| compound | space group | theory | result |
|---|---|---|---|
| HfNi9Zn2 | No. 123 | r2SCAN | partial DOS of Hf 5d states at E_F per eV and Hf atom 0.24; partial DOS of Ni 3d states at E_F per eV and Ni atom 0.64; partial DOS of Zn 3d states at E_F per eV and Zn atom 0.019 |
| AgSc2Zr | No. 123 | r2SCAN | partial DOS of Sc 3d states at E_F per eV and Sc atom 1.01; partial DOS of Zr 4d states at E_F per eV and Zr atom 1.14; partial DOS of Ag 4d states at E_F per eV and Ag atom 0.039 |
| Sc3Cu4Si4 | Immm | r2SCAN | partial DOS of Sc 3d states at E_F per eV and Sc atom 0.36; partial DOS of Cu 3d states at E_F per eV and Cu atom 0.073; partial DOS of Si 3p states at E_F per eV and Si atom 0.14 |
| Ir6Mg5Ti | No. 71 | r2SCAN | partial DOS of Ti 3d states at E_F per eV and Ti atom 0.30; partial DOS of Ir 5d states at E_F per eV and Ir atom 0.34 |
| BiCu2Pd5 | No. 139 | r2SCAN | partial DOS of Pd 4d states at E_F per eV and Pd atom 0.44; partial DOS of Cu 3d states at E_F per eV and Cu atom 0.24; partial DOS of Bi 6s states at E_F per eV and Bi atom 0.060; partial DOS of Bi 6p states at E_F per eV and Bi atom 0.74 |
| TaTe6V2 | No. 12 | r²SCAN+rVV10 | partial DOS of Ta 5d states at E_F per eV and Ta atom 0.36; partial DOS of V 3d states at E_F per eV and V atom 0.61; partial DOS of Te 5s states at E_F per eV and Te atom 0.003; partial DOS of Te 5p states at E_F per eV and Te atom 0.15 |
| Co5MoTi6 | No. 71 | r2SCAN | partial DOS of Ti 3d states at E_F per eV and Ti atom 0.58; partial DOS of Mo 4d states at E_F per eV and Mo atom 0.24; partial DOS of Co 3d states at E_F per eV and Co atom 0.21 |
| Er2Ru3Si5 | No. 72 | r2SCAN | partial DOS of Er 5d states at E_F per eV and Er atom 0.13; partial DOS of Ru 4d states at E_F per eV and Ru atom 0.20; partial DOS of Si 3p states at E_F per eV and Si atom 0.085 |
| SrNi2Ga9 | P6/mmm | r2SCAN | partial DOS of Sr 4d states at E_F per eV and Sr atom 0.27; partial DOS of Ni 3d states at E_F per eV and Ni atom 0.44; partial DOS of Ga 4s states at E_F per eV and Ga atom 0.13; partial DOS of Ga 4p states at E_F per eV and Ga atom 0.18 |
| Bi2Ti4W | No. 140 | r2SCAN | partial DOS of Ti 3d states at E_F per eV and Ti atom 0.55; partial DOS of W 5d states at E_F per eV and W atom 0.10; partial DOS of Bi 6s states at E_F per eV and Bi atom 0.004; partial DOS of Bi 6p states at E_F per eV and Bi atom 0.091 |
| Ag3Ba4Te | No. 6 | r2SCAN | partial DOS of Ba 5d states at E_F per eV and Ba atom 0.84; partial DOS of Ag 4d states at E_F per eV and Ag atom 0.024; partial DOS of Te 5s states at E_F per eV and Te atom 0.028; partial DOS of Te 5p states at E_F per eV and Te atom 0.15 |
| Al2SmZn2 | No. 139 | r2SCAN | partial DOS of Sm 5d states at E_F per eV and Sm atom 0.63; partial DOS of Zn 3d states at E_F per eV and Zn atom 0.011; partial DOS of Al 3p states at E_F per eV and Al atom 0.19 |